Computed values

Formula  System  Functional  Remark  Bond dissociation energy at 0 K [eV]
the gas-phase dissociation Cr(CO)4(PMe3) → Cr(CO)4 + PMe3  -  PBE0-D3(BJ)//ωB97X-D3(BJ)  not checked against measurements  2.03
gas-phase dissociation Mo(EtCp)H2 → Mo(EtCp)H + H  -  CCSD(T)//ωB97X-D3(BJ)  not checked against measurements; a ground state's spin is unsure  2.76
the gas-phase dissociation ScCl2(NHtBu) → ScCl(NHtBu) + Cl  -  r²SCAN-D4//ωB97X-D3(BJ)  not checked against measurements  5.36
Ru(CO)3 + PH3 dissociation channel of the isolated Ru(CO)3(PH3) molecule  -  CCSD(T)//ωB97X-D3(BJ)  not checked against measurements; some of this molecule's thresholds have a large triples correction  1.59
gas-phase dissociation LaCl3(NMe3) → LaCl3 + NMe3  -  r²SCAN-D4//ωB97X-D3(BJ)  not checked against measurements  1.44
gas-phase dissociation ZrCl3(dmae) → ZrCl2(dmae) + Cl  dmae: 2-dimethylaminoethoxo  ωB97M-V//ωB97X-D3(BJ)  not checked against measurements  4.94
gas-phase dissociation Fe(CO)3(thf) → Fe(CO)2(thf) + CO  thf: tetrahydrofuran  B2GP-PLYP-D3(BJ)//ωB97X-D3(BJ)  not checked against measurements; spin-contaminated  1.83
the gas-phase dissociation Cr(CO)4(PF3) → Cr(CO)4 + PF3  -  PBE0-D3(BJ)//ωB97X-D3(BJ)  not checked against measurements  1.63
gas-phase dissociation NbCl5(OMe2) → NbCl4(OMe2) + Cl  -  r²SCAN-D4//ωB97X-D3(BJ)  not checked against measurements  3.09
gas-phase dissociation V(vinyl)4 → V(vinyl)3 + C2H3  -  ωB97M-V//ωB97X-D3(BJ)  not checked against measurements  2.07
gas-phase dissociation SiCl3(hmds) → SiCl2(hmds) + Cl  hmds: bis(trimethylsilyl)amido  ωB97M-V//ωB97X-D3(BJ)  not checked against measurements  4.76